Simulation summary

r²SCAN+DMFT at 600 K with a fixed double counting run on Fe₄GaAl₃ (Pmmm, No. 47) finished: percentage of magnetic-ion-derived states at the poorer edge of the DMFT gap Eg, reported as 0 if Eg is zero or set by a wide band = 0.00 %